Computed values

LaScSe3 (lanthanum scandium selenide) [Pnma], at 300 K / r2SCAN+rVV10 / frequency below which heat is carried (50%): 56 cm-1 / frequency below which heat is carried (90%): 147 cm-1
Sc2S3 [R-3], at 600 K / DFT-r2SCAN / frequency below which heat is carried (50%): 66 cm-1 / frequency below which heat is carried (90%): 171 cm-1
Gd2S3-type scandium oxide, at 300 K / DFT-r2SCAN / frequency below which heat is carried (50%): 152 cm-1 / frequency below which heat is carried (90%): 368 cm-1
MnInGaO4 [Imma], at 600 K / r2SCAN+U / frequency below which heat is carried (50%): 63 cm-1 / frequency below which heat is carried (90%): 155 cm-1
spinel Co2FeS4, at 600 K / DFT-r2SCAN / frequency below which heat is carried (50%): 76 cm-1 / frequency below which heat is carried (90%): 200 cm-1
FrCmCl4 [P-1], at 300 K / r2SCAN+rVV10 / frequency below which heat is carried (50%): 20 cm-1 / frequency below which heat is carried (90%): 71 cm-1
La3NOSe2 [C2/m], at 600 K / DFT-r2SCAN / frequency below which heat is carried (50%): 45 cm-1 / frequency below which heat is carried (90%): 153 cm-1
Sr5Bi2Te2S6 [P-3m1], at 600 K / r2SCAN+rVV10 / frequency below which heat is carried (50%): 43 cm-1 / frequency below which heat is carried (90%): 123 cm-1
Cl3NPr4S3 [P63mc], at 300 K / DFT-r2SCAN / frequency below which heat is carried (50%): 49 cm-1 / frequency below which heat is carried (90%): 243 cm-1
Ca4BiPO [I4mm], at 300 K / DFT-r2SCAN / frequency below which heat is carried (50%): 43 cm-1 / frequency below which heat is carried (90%): 242 cm-1
Ba2CrN3 [P-1], at 600 K / DFT-r2SCAN / frequency below which heat is carried (50%): 42 cm-1 / frequency below which heat is carried (90%): 215 cm-1
SnSe2 (tin diselenide) [Fd-3m], at 600 K / r2SCAN+rVV10 / frequency below which heat is carried (50%): 33 cm-1 / frequency below which heat is carried (90%): 118 cm-1